First-principles data

## scheelite O4SrW, (001) facet, d_slab = 11.8 Å
WC results
CBM depth below vacuum: 2.59 eV

## cubic AlCoCu (F-43m, #216), Ag_Cu, substitution level 1/8
PBEsol results
substitutional energy: 0.84 eV

## fluorite-type Ga2Pt, Zn_Ga, substitution level 1/16
PBEsol results
a-axis lattice constant: 5.926 Å
average bond length at the dopant site (4 nearest neighbors): 2.593 Å
relative change in volume per atom: -0.220 %

## cubic AlFe2Si (Fm-3m, #225)
LDA results
remark: doubtful: it includes the strain energy of another functional's geometry
formation energy: -0.64 eV per atom

## hexagonal CuLiS (P63/mmc, #194), (11-20) facet, d_slab = 5.8 Å
r2SCAN results
CBM depth below vacuum: 3.11 eV

## orthorhombic AlAsIn2P2 (Imm2, #44), (100) facet, d_slab = 8.3 Å
RPBE results
remark: doubtful: the k-points may have missed a band edge, or a crossing of bands
CBM depth below vacuum: 3.73 eV

## monoclinic GePtRuSi (P21, #4)
PET-OMAD-S (machine-learned potential) results
volume per atom: 13.8 A^3/atom

## tetragonal HfO6Sr2Ti (I4/m, #87)
LDA results
remark: doubtful: it includes the strain energy of another functional's geometry
formation energy: -3.64 eV per atom

## CdZn2S3 (I-4m2), (100) surface, 5.9 Å film
PBE results
surface energy γ: 0.42 J/m^2

## orthorhombic BiBr2S2Sb (Pmn21, #31)
r2SCAN+D3(BJ) results
remark: doubtful: it includes the strain energy of another functional's geometry
mixing enthalpy with respect to Pnma SbSBr and Pnma BiSBr: -2.745 meV per atom

## tetragonal CrN2Ti (P4/mmm, #123), Co_Cr, substitution level 1/8
r2SCAN results
D(E) averaged from about 0.4 eV below to about 0.4 eV above E_F: 0.264 states/eV per atom
spin polarisation near the Fermi level: -18.98 %
net spin magnetisation per cell: 20.99 μB
largest single-site spin moment (m_max): 2.794 μB

## monoclinic Ge4S2SeTe (Pm, #6)
r2SCAN+rVV10 results
a-axis lattice constant: 4.587 Å
unit-cell parameter b: 3.792 Å
unit-cell edge length c: 10.89 Å